DFT results

HfZrO4 (space group Pc), Al on Zr's site next to Al on Zr's site, polar orthorhombic phase, Hf and Zr in alternate (001) planes, charge -2; DFT (r2SCAN) (remark: such values missed their lab check, which had only other elements); ΔE<sub>B</sub>(Hf 4f) w.r.t. perfect bulk (initial-state approx., 1 atom, 2.7 Å from defect center): -0.28 eV; ΔE<sub>B</sub>(Hf 4f) w.r.t. perfect bulk (initial-state approx., 1 atom, 3.4 Å from defect center): -0.62 eV; ΔE<sub>B</sub>(Zr 3d) w.r.t. perfect bulk (initial-state approx., 1 atom, 4.3 Å from defect center): -0.61 eV
monoclinic HfO2 (space group P21/c), Si on Hf's site next to interstitial N, charge -1, on the O site with 4 Hf at 2.14 to 2.25 Å; DFT (r2SCAN) (remark: such values missed their lab check, which had only other elements); ΔE<sub>B</sub>(Hf 4f) w.r.t. perfect bulk (initial-state approx., 1 atom, 3.0 Å from defect center): -0.44 eV; ΔE<sub>B</sub>(Hf 4f) w.r.t. perfect bulk (initial-state approx., 1 atom, 3.1 Å from defect center): -0.56 eV; hafnium 4f initial-state core-level shift (CLS) in binding energy with respect to the pristine crystal, for the one atom with the lower value among 2 inequivalent types 3.6 Å from the center of the defect: -0.55 eV; Hf 4f BE shift vs. defect-free bulk in the initial-state approximation (single atom 3.6 Å from the defect centre, higher-valued of 2 environments at this distance): -0.47 eV; ΔE<sub>B</sub>(Hf 4f) w.r.t. perfect bulk (initial-state approx., 1 atom, 3.7 Å from defect center): 0.12 eV
HfSiO4 (space group I41/amd), vacancy of Si next to interstitial H, charge -3; DFT (r2SCAN) (remark: such values missed their lab check, which had only other elements; the frozen core may make Hf's shifts 10 to 20% too large); ΔE<sub>B</sub>(Hf 4f) w.r.t. perfect bulk (initial-state approx., 1 atom, 2.7 Å from defect center): -1.43 eV; ΔE<sub>B</sub>(Hf 4f) w.r.t. perfect bulk (initial-state approx., 1 atom, 2.9 Å from defect center): -1.70 eV; ΔE<sub>B</sub>(Hf 4f) w.r.t. perfect bulk (initial-state approx., 1 atom, 3.2 Å from defect center): -0.94 eV; initial-state Hf 4f core-level binding-energy shift relative to the perfect crystal, averaged over 2 atoms 3.6 Å from the defect center: -1.54 eV; ΔE<sub>B</sub>(Hf 4f) w.r.t. perfect bulk (initial-state approx., 1 atom, 3.8 Å from defect center): -1.50 eV